First-principles data

Si vacancy close to the interface of a Si0.75Ge0.25 epilayer pseudomorphically strained to Si(001), distance from interface 1 into Si0.75Ge0.25 = 4.8 Å, 4 bonds to Si; r2SCAN meta-GGA (remark: one site in one model; one charge is only metastable; the defect moves or rebonds away from this site; includes a wider rearrangement of the stack; the same calculation in HSE06 missed its lab check); +2/0 trap level above the Si0.75Ge0.25 valence band edge: -0.26 eV; +1/0 trap level above the Si0.75Ge0.25 valence band edge: -0.26 eV
germanium dangling bond with three silicon neighbors near the interface between SiO2 and relaxed Si0.75Ge0.25(001), Si0.75Ge0.25 side of interface 2, d = 0.6 Å; HSE06 hybrid DFT (remark: one site in one model; this method failed its lab check on Si and SiC); 0/-1 trap level above the Si0.75Ge0.25 valence band edge: 0.32 eV
O vacancy with added 2 H near the interface of HfO2/SiO2 on Si0.75Ge0.25(001) strained to Si, 0.1 Å deep in amorphous SiO2, taking interface 1, its contact with the top (001) face of Si0.75Ge0.25, as the origin; HSE06 hybrid DFT (remark: one site in one model; one charge is only metastable; the passivant doesn't stay bonded at the defect; its depth differs with its charge; this method missed its lab check); +2/0 trap level above the Si0.75Ge0.25 valence band edge: -1.18 eV